Computed values

Within a mean-field microkinetic model on optB88-vdW//rev-vdW-DF2 (worse than guessing on published processes), thermal ALD of Ir on Ir(211) from IrF6, then B2H6 (doses: 10 Pa for 2 s then 100 Pa for 10 s, with 5 s purges) (remark: this model missed its lab check; every site acts as a step edge in the model; saturation is unsure, as dense layers rebuild the surface; self-limited growth) is found to have a net Ir growth per cycle at 100 °C of 5.3 atoms/nm² and a net Ir growth per cycle at 200 °C of 5.7 atoms/nm².